Calculated properties

Task: estimate the DFT (PBEsol) result for Ga3Al2N4Sb (R3m, #160).
Answer: enthalpy of formation -0.71 eV per atom

Q: What does DFT (PBEsol) give for NaCd2GaO4 (I-42m)?
A: The enthalpy of formation is -1.45 eV per atom.

Task: estimate the OFR2 result for MgTiCu4In2 (P4/mmm, #123).
Answer: enthalpy of formation -0.12 eV per atom

Q: What does r2SCAN meta-GGA give for Cu2Ge (P-62m)?
A: The enthalpy of formation is 0.12 eV per atom.